Simulation summary

* CoMoTi₄ (#38): DFT-r2SCAN volume 15.4 A^3/atom
* As₃CaNi₄ (#62): DFT-r2SCAN K0 97 GPa
* B₂C₄Ca (#38): DFT-r2SCAN volume 11.3 A^3/atom
* Li6ZnO4 (P42/nmc): DFT-r2SCAN formation energy per atom -1.94 eV per atom